{"formula": "SiO₂ (amorphous, surface OH: 4.1 nm⁻²)", "case": "band of the O-H stretch of hydrogen-bonded OH bonded to Si (the lower in wavenumber of 2 such; one mode per cell) at the reacting site before the step O-H* + O-SiH3* → (O)2SiH2* + H2 (earlier: SiH3(NiPr2) binds at O-H and loses NiPr2 as HNiPr2), lateral cell size 1.5 nm²", "xc": "r2SCAN+rVV10", "remark": "one small patch, and a learned potential made the glass", "average interatomic distance in the bonds that stretch [Å]": 0.977, "longitudinal Cartesian force constant between the bonded atoms [eV/Å²]": 41.4, "hydrogen-bonded H···O separation [Å]": 1.69}
{"formula": "SiClI₃(a) → SiI₃(a) + Cl(a) on the Si-terminated (112) face of the tetragonal polymorph of WSi₂", "xc": "rev-vdW-DF2", "remark": "this method missed its lab check", "energy of the activated complex relative to the reactant in the gas phase [eV]": -0.83}
{"formula": "SiOCN (amorphous, 11 at% H, model formula Si₄₀O₄₀N₁₈C₁₀H₁₄)", "case": "reaction Si-C + HF → Si-F + H-C of one molecule with one Si-C bond, at one 1.86 Å bond picked as typical, with the attacked Si bonded to 2 O, 1 N and 1 C, and the leaving C to 2 H and 2 Si at angles of 109°, 110° and 112° to the bond, in the product", "xc": "r2SCAN+rVV10", "remark": "the glass is a bond-switching model", "Si–C distance for the scissile bond (attacked to departing atom) [Å]": 3.16, "separation between the Si under attack and the incoming molecule's F [Å]": 1.62, "internuclear distance r from the transferred H to the F of the attacking molecule [Å]": 2.11, "distance between the leaving-group carbon and the transferring hydrogen [Å]": 1.08}
{"formula": "Ru(CH2C(CH)CH2)(C6H6) adsorbed on Ru(0001) precovered with 12.6 O per nm²", "case": "simulation cell of 1.59 nm² in the surface plane", "xc": "RPBE//rev-vdW-DF2", "remark": "the same calculation in rev-vdW-DF2 missed its lab check on clean surfaces", "formation energy with Ru(s), CH₄(g) and H₂(g) as reference states [eV]": 15.71, "change in adsorption energy relative to the clean surface (positive = weaker binding) [eV]": 3.77}
{"formula": "Si nitride Si-N bond cleavage by HF₂⁻ (Si(NH₂)F₂-N(SiH₃)₂ cluster, aqueous phase)", "case": "3 additional explicit water molecules, 1 M etchant, associative mechanism", "xc": "PBE0-D3(BJ)/SMD//B3LYP-D4", "remark": "this method missed its lab check", "ΔGRC relative to isolated reactants (T = 25 °C) [kJ mol⁻¹]": 27.9, "relative Gibbs energy of TS1 (Si-F formation, 25 °C, separated reactants taken as zero) [kJ mol⁻¹]": 39.2, "ΔG(INT1, adduct) at 25 °C relative to separated reactants [kJ mol⁻¹]": -1.4, "G(TS2, 2 H transfers) − G(separated reactants) at 25 °C [kJ mol⁻¹]": 5.6, "second-intermediate free energy referenced to the free reactants (adduct, 25 °C) [kJ mol⁻¹]": -25.8, "free energy of the Si–O bond-forming transition state TS3 relative to the isolated reactants at 25 °C [kJ mol⁻¹]": -1.0}
{"formula": "Al₃O₃N glass", "case": "reaction Al-N + H2O → Al-OH + H-N of one molecule with one Al-N bond, at one 1.87 Å Al–N bond selected for a low transition-state energy, attacked Al coordinated by 2 O and 2 N, leaving N by 4 Al at 82°, 110° and 156° to that bond", "xc": "rev-vdW-DF2 on r2SCAN+rVV10 geometries", "remark": "not checked against measurements; a learned potential made the glass; other bonds change too; the search is unsure in glasses with a metal", "energy of the unreacted molecule adjacent to the bond vs. the isolated molecule and guest-free glass [eV]": -0.04}
{"formula": "gaseous N2H4", "case": "name: hydrazine", "xc": "ωB97X-D3(BJ)", "zero-point energy EZP [eV]": 1.468, "smallest harmonic wavenumber [cm⁻¹]": 452, "max. harmonic vib. freq. [cm⁻¹]": 3608}
{"formula": "a free-standing (100) film of 4 cation layers cut from antipolar orthorhombic (Pbca) Hf0.5Zr0.5O2", "case": "indexed on a 10.0 × 5.2 × 5.1 Å cell, Hf and Zr in alternate planes, bare", "xc": "PBEsol on r2SCAN+rVV10 geometries", "remark": "not checked against measurements", "surface formation energy (mean of both faces) [J/m^2]": 1.82, "E_rel (reference: bulk monoclinic P21/c) [meV per cation]": 795.4, "ΔE_bulk of the parent phase relative to the m-phase (P21/c) [meV per cation]": 40.9, "unsigned vacuum potential jump ΔV_vac between opposite faces [eV]": 0.00}